Compound & Case & Theory & Remark & Result \\
\hline
F-43m BP containing 6.7×10²⁰ cm⁻³ of S_P defects (1.56% of P sites) & periodic array of neutral dopants, at the undoped r2SCAN lattice, no spin-orbit coupling & DFT-r2SCAN & the same calculation in HSE06 missed its lab check & theoretical electron-induced band gap change in the pristine host (jellium model, equal carrier density) -0.005 eV; optical effective mass for the same electron doping modelled by a uniform neutralising background instead of dopants 0.376 mₑ; Drude plasma frequency of the pristine host with the same electron concentration and a uniform compensating background 1.57 eV \\
O-substituted 3C-SiC (F-43m) at a doping level of 1.5×10²¹ atoms/cm³ (3.12% of C lattice positions) & periodic array of neutral dopants, at the undoped r2SCAN lattice, site symmetry 3m, no spin-orbit coupling & TASK on r2SCAN geometries & the same calculation in HSE06 missed its lab check; another form is close in energy, and other methods may prefer it & theoretical electron-induced band gap change in the pristine host (jellium model, equal carrier density) -0.087 eV; optical effective mass for the same electron doping modelled by a uniform neutralising background instead of dopants 0.382 mₑ; Drude plasma frequency of the pristine host with the same electron concentration and a uniform compensating background 3.30 eV \\
F-43m AlSb containing 5.4×10²⁰ cm⁻³ of Zn_Al defects (3.12% of Al sites) & periodic array of neutral dopants, at the undoped r2SCAN+rVV10 lattice, no spin-orbit coupling & HSE06 on r2SCAN geometries & this method missed its lab check & theoretical bandgap shift of the undoped host with the same number of holes and a uniform compensating background 0.001 eV; optical effective mass of the undoped host with the same number of holes in a jellium background 0.412 mₑ; unscreened plasma energy of the undoped host at the same hole concentration with a jellium background 1.34 eV \\
MgZnO2 (Pmc2₁) with 6.25% Ga substitution for Mg (1.3×10²¹ cm⁻³) & ordered alloy, periodic array of neutral dopants, at the undoped r2SCAN lattice, no spin-orbit coupling & DFT-r2SCAN & the same calculation in HSE06 missed its lab check & theoretical electron-induced band gap change in the pristine host (jellium model, equal carrier density) -0.030 eV; optical band gap widening (undoped host, same electron concentration, jellium background) 1.085 eV; optical effective mass for the same electron doping modelled by a uniform neutralising background instead of dopants 0.505 mₑ; Drude plasma frequency of the pristine host with the same electron concentration and a uniform compensating background 1.90 eV \\